crystal  symmetry  method  total magnetic moment per atom [μ_B/atom]
BaAu3  P6/mmm  r2SCAN  0.0
RbTlBr4  I4_1/a  r2SCAN  0.0
Sr2OF2  P-3m1  r2SCAN  0.0
Tc2RuSi2  I4mm  r2SCAN  0.0